Simulation summary

| Crystal | Symmetry | System | Method | Remark | Result |
|---|---|---|---|---|---|
| Mg2CdZn3O6 | Pm | neutral point defect V_Zn (site 3 of 3), 24-atom cell, chemical potentials of the pure elements | GGA-PBEsol | - | defect formation energy 5.89 eV |
| Sn2Ge2STe3 | Cm | - | GGA-PBEsol | - | volume 26.6 Å³/atom |
| Zr3W3Al2C4 | P3m1 | - | r²SCAN+SOC | - | density of states within about 0.4 eV of the Fermi level 0.402 states/eV per atom |
| Ga6N2PAs3 | P1 | S substituting for N (site 2 of 2), 1 in 4 | r2SCAN meta-GGA | - | substitution energy -1.00 eV |
| (110)-oriented IrCoCuAl surface | F-43m | 6.2 Å slab | vdW-DF | - | work function 4.79 eV |
| (100)-oriented HfZrNb2Si2 surface | I4mm | 3.8 Å slab | rev-vdW-DF2 | - | work function 4.01 eV |
| MgTiF6 | Fm-3m | point defect Zn_Mg, on 1 of 4 sublattice sites | r2SCAN meta-GGA | - | lattice constant a 7.707 Å; mean distance from the doped site to its 6 nearest neighbours 1.993 Å; change in volume per atom 0.750 % |
| In8PAs7 | Cm | - | HSE06 hybrid DFT | - | calculated widest gap near the Fermi level 0.529 eV; calculated gap between filled and empty levels 0.529 eV |
| (10-10)-oriented VNi3 surface | P63/mmc | 8.5 Å slab | HISS | - | work function 4.94 eV |
| Cs2Te3 | Immm | point defect Sb_Te (4-fold site), on 1 of 21 sublattice sites | GGA-PBEsol | - | calculated gap between filled and empty levels 0.165 eV |
| MoPd9Ag2 | P4/mmm | point defect Cd_Ag, on 1 of 4 sublattice sites | OFR2 | - | substitution energy -0.94 eV |
| Nb10CuRh | C2/m | - | r2SCAN meta-GGA | - | density of states within about 0.4 eV of the Fermi level 0.926 states/eV per atom; shear modulus (Hill average) 54.37 GPa; Young's modulus (Hill average) 148.5 GPa; Poisson's ratio (Hill average) 0.366; longitudinal speed of sound in a polycrystal 5.384 km/s; transverse speed of sound in a polycrystal 2.478 km/s |
| MgGa2SnN4 | Pm | neutral point defect Mg_Sn, simulation box of 32 atoms | DD-RSH-CAM | doubtful: the k-mesh, or the interpolation on it, may be too coarse | calculated gap between filled and empty levels 0.413 eV |
| CaRh2B2 | Fddd | - | PBEsol+DMFT | - | largest lasting moment of a d shell in the paramagnet 0.000 μB; largest instantaneous moment of a d shell 1.210 μB; mass enhancement of the quasiparticles 1.031 |
| Ta2Ti3WMo10 | Pmmm | - | MACE-MPA-0 (machine-learned potential) | - | transverse speed of sound in a polycrystal 2.769 km/s; elastic Debye temperature 366.9 K |
| YbPdPb | P-62m | - | GGA-PBEsol | doubtful: the average over energy may be far from the value at the Fermi level itself, and can even change the other way | density of states within about 0.4 eV of the Fermi level 4.289 states/eV per atom |
| (100)-oriented FeAsO4 surface | Pmn21 | 11.6 Å slab | HSE06 hybrid DFT | not the ground state | electron affinity 5.94 eV |
| MgSn2 | R32 | neutral Sn-on-Mg antisite, 24-atom cell | HSE06 hybrid DFT | doubtful | density of states within about 0.4 eV of the Fermi level 0.372 states/eV per atom |
| Zn6SiGe2O12 | P1 | - | r²SCAN-L | - | mean electron mass 0.32 m_e |
| NbMo3S2Se6 | Cm | neutral point defect S_Se (site 2 of 6), simulation box of 24 atoms | rev-vdW-DF2 | - | density of states within about 0.4 eV of the Fermi level 0.337 states/eV per atom |
| CdHg5SeTe5 | P1 | - | HSE06 hybrid DFT | - | calculated gap between filled and empty levels 0.000 eV |
| InGaSSe | R3m | neutral point defect In_Se (next to 3 In), simulation box of 32 atoms | r²SCAN+D3(BJ) | - | mean outward shift of the defect site's first shell of neighbours -0.095 Å; largest shift of a host atom 0.202 Å |
| Ta2Se9 | P-1 | neutral point defect V_Se (site 4 of 9), in the tantalum-rich limit, using a cell of 44 atoms | r²SCAN+D3(BJ)-ATM | doubtful: the cell, or its vacuum, may be too small for this result | defect formation energy 0.01 eV |
| Nb3Ru5B2 | P4/mbm | point defect Cl_B, on 1 of 8 sublattice sites | r²SCAN+D3(BJ) | - | substitution energy 5.46 eV |